ZnCdO4 [P21/c] | r2SCAN meta-GGA (remark: doubtful: it includes the strain energy of another functional's geometry) | ΔH_mix relative to ZnO2 (Pa-3) and CdO2 (Pa-3) 24.41 meV/atom